Simulation summary

Cr3Si-type Nb₃Si, substitutional arsenic impurity at the silicon site (As_Si), substituted fraction x = 1/8 | DFT-PBEsol | substitution energy E_sub: 0.0 eV
ZrSnS₄ in C2/m | DSH | calculated largest eigenvalue gap in the neighborhood of the Fermi level: 2.051 eV | calculated HOMO-LUMO energy gap ΔE_HL: 2.051 eV
Ge6SnSe8, neutral Sn-on-Se antisite (next to 2 Ge and 1 Sn) in a sheet, 30-atom cell | HISS | E_vac − E_CBM: 4.5 eV
MgZrNi₂, (010) slab, about 10 Å thick, orientation given in the ordered crystal's axes, with zinc in place of the outermost magnesium | BEEF-vdW | electronic DOS in a window of about ±0.2 eV centered on the Fermi energy: 0.802 states/eV per atom
ordered Ba₀.₃₇₅Sr₀.₆₂₅TiO₃ in P4/mmm, neutral titanium antisite on the strontium site (Ti_Sr) (site 2 of 4), periodic cell with 40 atoms | DFT (r2SCAN) (remark: doubtful: the cell's symmetry or starting geometry may have kept it from a lower structure) | mean outward relaxation of the nearest neighbours around the defect: -0.043 Å | maximum change in position of a host atom: 0.209 Å
Mg₅LaY₂ in I4/mmm, (100) face, film thickness 10.6 Å | hybrid DFT (HSE06) | electronic DOS in a window of about ±0.2 eV centered on the Fermi energy: 0.867 states/eV per atom
Y₄CuIn in P2₁/m, (100) face, film thickness 10.4 Å | DFT-PBEsol | work function: 3.3 eV
IrRh₃ in Pmmm, (110) face, film thickness 4.4 Å | HSEsol+SOC | work function: 5.4 eV
LaB₂C₆ in P6/mmm | HSE12 (remark: doubtful: it includes the strain energy of another functional's geometry) | mixing enthalpy with respect to P6/mmm LaC₈ and P6/mmm LaB₈: -354.1 meV/atom
Cs2IrOCl5 in Cmcm, (001) surface, 8.6 Å film | hybrid DFT (HSE06) | net magnetization: 0.2 μ_B/atom
α-nickel molybdate in C2/m, substitutional beryllium impurity at the nickel site (Be_Ni) (site 1 of 2), substituted fraction x = 1/4 | DFT (r2SCAN) | total spin magnetic moment of the cell: 6 μB | largest local spin magnetic moment μ_spin: 1.667 μB
AlBNP in P3m1 | DFT (LDA) | calculated largest eigenvalue gap in the neighborhood of the Fermi level: 1.243 eV | calculated HOMO-LUMO energy gap ΔE_HL: 1.243 eV